{"compound": "zirconium silicate", "space_group": "I4_1/amd", "system": "H_i-v_O pair, charge +1, Cs symmetry, atom: the defect's H, with 1 Si and 1 Zr as neighbours", "method": "r²SCAN", "remark": "the H fills the vacancy", "on-site IFC along the stiffest principal axis (rest of the lattice fixed) [eV/Å²]": 15.0, "on-site IFC (intermediate axis, other atoms fixed) [eV/Å²]": 3.41, "self-force constant along the softest principal axis with the rest of the lattice frozen [eV/Å²]": 2.08, "harmonic ZPE(H) − ZPE(D) [meV]": 67}